When the reaction Si(nBu)(OH)3 → C4H11O3Si* + H* (by O-H scission, opening one of the surface's Si-O bonds; Si(nBu)(OH)3 = butyltrihydroxysilane) on amorphous SiO2 with 4.1 OH per nm² (1.45 nm² cell) is calculated with r2SCAN+rVV10 (remark: one patch of a glass that a learned potential made; the slab has a lower form), the Bader partial charge on the reacting Si atom in the transition-state structure is 3.36 e and the Bader partial charge on the reacting H atom in the transition-state structure is 0.64 e.

When the reaction HCl(g) → HCl(surface, split or whole) on TiO<sub>2</sub>(110) (rutile, initially clean) + 5.2 HCl(ads) per nm² (A = 1.15 nm² per surface cell) is calculated with r2SCAN+rVV10 (remark: not checked against measurements; a rebuilt layer, which a real surface needn't reach; sensitive to the slab's thickness), the coverage-averaged reaction energy, 0 → this coverage is -1.21 eV and the coverage-averaged reaction energy, 3.5 nm⁻² → this coverage is -0.95 eV.